Computed values

Within r2SCAN+rVV10, Bi$_{7}$Th$_{10}$ [P$\bar{3}$1m] is found to have an atomic volume of 31.2 Å3/atom. SrCo2F6 [P-31m] was studied in HSE06, where its atomic volume equals 14.5 Å3/atom. Within r2SCAN, Al$_{8}$Fe$_{5}$ [R$\bar{3}$m] is found to have an atomic volume of 12.9 Å3/atom. Within r2SCAN+U, Bi$_{3}$LuO$_{6}$ [Cm] (spin polarization neglected) is found to have an atomic volume of 16.4 Å3/atom. FeCoBe2 [I4/mmm] was studied in r2SCAN, where its atomic volume equals 9.5 Å3/atom. Within r2SCAN, AgPt [P$\bar{6}$m2] is found to have an atomic volume of 16.1 Å3/atom. Within r2SCAN, Rh$_{3}$NiSi$_{4}$ [R3] is found to have an atomic volume of 12.5 Å3/atom. Within r2SCAN, IrSc$_{6}$O$_{12}$ [R$\bar{3}$] is found to have an atomic volume of 11.3 Å3/atom.